Q: What does r2SCAN give for Mo3Ga8 [C2/m]?
A: The ρλ figure of merit along the worst transport axis is 283 ×10⁻¹⁶ Ω m².

Q: What does r2SCAN give for ordered PdSn0.75Si0.25 [Pm]?
A: The electronic density of states at the Fermi level N(EF) is 0.26 per eV per atom.

Task: estimate the r2SCAN result for La6AuZn [I4/mmm].
Answer: La-5d N(EF) per eV per La atom 0.78, La-4f N(EF) per eV per La atom 0.094, Au-5d N(EF) per eV per Au atom 0.091 and Zn-3d N(EF) per eV per Zn atom 0.008

Q: What does r2SCAN give for L12 Ni3Pt [Pm-3m]?
A: The plasma frequency is 6.74 eV, the √⟨v_F²⟩ is 3.92 ×10⁵ m/s, the bulk resistivity × electron mean free path is 5.79 ×10⁻¹⁶ Ω m² and the current spin polarization is 30 %.

Q: What does r2SCAN give for Sr8Mg2Ga [C2/m]?
A: The Ga 4s orbital occupancy per atom is 1.8, the centre of gravity of the occupied Ga 4s states with respect to the Fermi energy is -5.58 eV, the Ga 4p orbital occupancy per atom is 3.6 and the centre of gravity of the occupied Ga 4p states with respect to the Fermi energy is -0.96 eV.

Task: estimate the r2SCAN result for Ru3PdAl4 [Pmmm].
Answer: ρλ figure of merit along the worst transport axis 15.8 ×10⁻¹⁶ Ω m²

Q: What does r2SCAN give for HfZrN2 [P63/mmc]?
A: The reflectance (λ = 450 nm) is 58 %, the reflectance (λ = 550 nm) is 66 %, the reflectance (λ = 633 nm) is 67 % and the reflectance (λ = 650 nm) is 66 %.

Q: What does r2SCAN give for Er3Ag3Ga8 [Immm]?
A: The rigidity modulus is 50.4 GPa, the Young's modulus E is 128 GPa, the Poisson ratio is 0.27, the calculated density is 8.91 g/cm^3, the bulk modulus B is 91.5 GPa and the elastic anisotropy index Aᵁ is 0.32.